HSE06+D3 predicts that C₁₈H₁₅NO₂ (#4) has a calculated lowest direct band-gap energy E_dir of 4.415 eV and a hole conductivity effective mass (directional harmonic mean) of 3.855 m0.
TPSSh predicts that ZnCd₅S₃Te₃ (#8) has a calculated lowest direct band-gap energy E_dir of 1.406 eV.
DD-RSH-CAM predicts that C4H5AsO4S (P-1) has a calculated lowest direct band-gap energy E_dir of 5.694 eV.
B3LYP predicts that Al₄Se₄BrClI₂ (#1) (in the unit cell of Al₄Te₄BrClI₂) has a calculated lowest direct band-gap energy E_dir of 3.190 eV.
DFT (PBEsol) predicts that Cu₃POSe₃ (#8) (remark: doubtful: the gap is so narrow that the bands may be crossed or inverted) has a calculated lowest direct band-gap energy E_dir of 0.498 eV.
HSE06 hybrid DFT gives ZnLiKO₂ (#12) (ε_[001] = +1.2%, uniaxial) a calculated lowest direct band-gap energy E_dir of 3.940 eV.
DFT-LDA gives TaSrCl₇ (#11) a calculated lowest direct band-gap energy E_dir of 2.099 eV.
evGW0@PBEsol predicts that C₂N₂S₂Se (#62) (external pressure of 1.5 GPa) has a calculated lowest direct band-gap energy E_dir of 4.248 eV.
HSE06 hybrid DFT predicts that Zn3Al2S5Se (R3) (+3% biaxial strain in the (0001) plane) has a calculated lowest direct band-gap energy E_dir of 3.166 eV, a median photon energy hν for optical transitions of 7.580 eV, a strain-induced change in total energy of 10.85 meV atom⁻¹ and an avg. in-plane stress (+ = tension) of 2.751 GPa.
DFT (PBEsol) gives GeSi13 (Cm) (-0.8% uniaxial strain along [010]) a calculated lowest direct band-gap energy E_dir of 0.588 eV.
HSE06 hybrid DFT gives TiCd₂O₄ (#95) (in the unit cell of Zn₂TiO₄) a calculated lowest direct band-gap energy E_dir of 3.734 eV.
GW (G₀W₀@r2SCAN) predicts that ZnCd₅SSe₅ (#156) ((0001) biaxial strain, ε = -2%) has a calculated lowest direct band-gap energy E_dir of 1.519 eV.
DFT (PBEsol) gives FrNa2Ag3Sb2 (R-3m) a calculated lowest direct band-gap energy E_dir of 0.416 eV.
HSE06 hybrid DFT predicts that Ga₂SeS (#10) (ε_[010] = +0.5%, uniaxial) has a calculated lowest direct band-gap energy E_dir of 2.488 eV.
DFT-LDA gives Au₂Na₂SeS₅ (#5) a calculated lowest direct band-gap energy E_dir of 1.541 eV.
r2SCAN+rVV10 predicts that PoPBr (#156) has a calculated lowest direct band-gap energy E_dir of 0.460 eV.
DD-RSH-CAM gives CSe₂ (carbon diselenide) (#60) a calculated lowest direct band-gap energy E_dir of 3.936 eV.
HSE06 hybrid DFT predicts that Mg₆GeO₈ (#225) ((001) biaxial strain, ε = -1.6%) has a calculated lowest direct band-gap energy E_dir of 6.349 eV, a hole conductivity effective mass (directional harmonic mean) of 1.244 m0, a strain-induced change in total energy of 5.257 meV atom⁻¹ and an avg. in-plane stress (+ = tension) of -5.338 GPa.
DFT (PBEsol) gives kyanite (Al₂SiO₅) (under biaxial strain of +2% in the (001) plane, other dimensions fixed) (remark: doubtful: a label or description may not fit the structure that was computed) a calculated lowest direct band-gap energy E_dir of 5.240 eV. In the lab, unstrained Al2SiO5 (kyanite, P-1) shows a band gap of 9.4 eV (300 K, normal-incidence specular reflectance).
PBEsol+D3(BJ) predicts that BAl₄P₄As (#82) has a calculated lowest direct band-gap energy E_dir of 1.604 eV.
GW (G₀W₀@r2SCAN) predicts that BTe₃O₃F₁₅ (#176) ((0001) biaxial strain, ε = +3%) has a calculated lowest direct band-gap energy E_dir of 9.148 eV.
GW (G₀W₀@HSE06) gives C₄H₁₁NO₂S (#31) (+2.25% [100]/[001] shear strain) a calculated lowest direct band-gap energy E_dir of 9.854 eV.
HSE06 hybrid DFT predicts that LaSeBr (#62) (in the unit cell of LaSeCl) has a calculated lowest direct band-gap energy E_dir of 1.793 eV.
HSE06 hybrid DFT predicts that UNa₂F₈ (#139) ((001) biaxial strain, ε = +2.4%) has a calculated lowest direct band-gap energy E_dir of 4.887 eV, a hole conductivity effective mass (directional harmonic mean) of 4.652 m0, a strain-induced change in total energy of 1.809 meV atom⁻¹ and an avg. in-plane stress (+ = tension) of 0.746 GPa.
HSE06 hybrid DFT predicts that Bi₂WO₆ (BWO) (#41) ((100) biaxial strain, ε = +1%) has a calculated lowest direct band-gap energy E_dir of 3.653 eV, a hole conductivity effective mass (directional harmonic mean) of 6.888 m0, a strain-induced change in total energy of 0.987 meV atom⁻¹ and an avg. in-plane stress (+ = tension) of 1.181 GPa.
HSE06 hybrid DFT gives Lu₂OS₂ (#14) (external pressure of 5 GPa) a calculated lowest direct band-gap energy E_dir of 3.788 eV.
optB88-vdW predicts that perovskite BiSrO₃ has a calculated lowest direct band-gap energy E_dir of 1.181 eV.
HSE06 hybrid DFT predicts that Pb4Ga4GeS12 (P-421c) (+3.6% biaxial strain in the (001) plane, other dimensions held) has a calculated lowest direct band-gap energy E_dir of 3.482 eV, a strain-induced change in total energy of 11.50 meV atom⁻¹ and an avg. in-plane stress (+ = tension) of 1.868 GPa. In experiments on unstrained Pb4Ga4GeS12 (tetragonal, P-421c), the band gap is 2.35 eV (approximate).
r2SCAN meta-GGA gives AuCa₂O₂I (#166) ((101̄0) biaxial strain, ε = -0.75%) a calculated lowest direct band-gap energy E_dir of 3.032 eV.
HSE06 hybrid DFT gives CuK₅O₂Te (#123) a calculated lowest direct band-gap energy E_dir of 2.597 eV.
r2SCAN0 gives CdRb₂CsF₅ (#71) a calculated lowest direct band-gap energy E_dir of 7.591 eV.
HSE06 hybrid DFT predicts that Al7Sb5As2 (R3m) has a calculated lowest direct band-gap energy E_dir of 1.149 eV.